At the DFT (r2SCAN) level, CaHf₃N₄ (P6₃/mmc) shows a lattice parameter a of 3.228 Å and a cell parameter along the c axis of 21.70 Å. At the MACE-MPA-0 (machine-learned potential) level, AgAsO₂ (C2) shows a formation energy from the elements of -0.9 eV per atom. At the DFT (PBEsol) level, a copper atom occupying a rhodium lattice site in Mg₃Rh₃In (R-3m) (1 of 12 replaced) shows a substitutional energy of 0.8 eV. At the GAM level, a (100) film of SrAu2Al2 (about 9 Å thick (on the ordered crystal's own axes)) shows a theoretical energy gap of 0.0 eV.